Calculated properties

- Sc2Co2Zn (Immm), (100) surface, 9.8 Å film: PET-OMat-S (machine-learned potential) surface formation energy 1.54 J/m²
- Sn5GeSe6 (C2/m), (010) surface, 6.2 Å film: MACE-MPA-0 (machine-learned potential) surface formation energy 0.40 J/m²